Calculated properties

Compound, System, Functional, Remark, Stable charge across the gap of GaN [e]
V_N–2F complex near the interface of Si3N4 on the polar GaN faces, "Si3N4/GaN interface 1, gallium-polar (0001) orientation of the GaN, 1.4 Å into the GaN", r2SCAN, one site in one model; shallow levels aren't counted; the defect moves or rebonds away from this site; a charge that is stable in HSE06 wasn't tried in r2SCAN, 1
O_N centre near the interface of Al2O3-capped GaN(0001), "1.1 Å deep in GaN from interface 2, the N-polar (000-1) face of GaN in contact with Al2O3, coordinated by 1 Al and 3 Ga", HISS, one site in one model; shallow levels aren't counted, 1